Calculated properties

Q: What does r2SCAN+rVV10 give for a surface Ru atom (bonded to H and 9 Ru, and to C of the adsorbate; level with the adsorbate-free surface's top heavy atom; one of 3 alike) beside intact adsorbed (benzene)(1,3-cyclohexadiene)ruthenium on clean (0001) surface of ruthenium (adsorption density 0.99 nm⁻²) (remark: partly dissociated, with a bond stretched by over 18%; at best metastable, as a reacted form is lower)?
A: The interatomic distance between bonded Ru and H atoms is 1.92 Å, the d_min(Ru–Ru) is 2.58 Å, the largest bond length d(Ru–Ru) is 2.74 Å and the interatomic distance of the Ru-C bond (substrate to adsorbate) is 2.30 Å.